Simulation summary

When Cl<sub>6</sub>MgZn<sub>2</sub> [I2<sub>1</sub>2<sub>1</sub>2<sub>1</sub>, no. 24] (ion: Mg, by: vacancy, directions: 1) is calculated with a search for hops corrected in HSE06 (with a learned potential, which alone relaxed some or all structures), the activation energy for magnesium migration by the vacancy mechanism along the most favourable path, calculated with HSE06 is 0.60 eV.

When Cl<sub>4</sub>Li<sub>2</sub>Mg [P4<sub>1</sub>22, no. 91] is calculated with a search for hops corrected in HSE06 (with a learned potential, which alone relaxed some or all structures), the activation energy for magnesium migration by the vacancy mechanism along the most favourable path, calculated with HSE06 is 0.85 eV.

We ran a search for hops corrected in HSE06 (with a learned potential, which alone relaxed some or all structures) on MgSc<sub>2</sub>Se<sub>4</sub> [Imma, no. 74] (ion: Mg, by: vacancy, directions: 1) and found that its activation energy for magnesium migration by the vacancy mechanism along the most favourable path, calculated with HSE06 is 0.67 eV.

We ran a search for hops corrected in HSE06 (with a learned potential, which alone relaxed some or all structures) on NiAs-type MgSe [P6<sub>3</sub>/mmc, no. 194] (ion: Mg, by: vacancy, directions: 1) and found that its activation energy for magnesium migration by the vacancy mechanism along the most favourable path, calculated with HSE06 is 0.38 eV.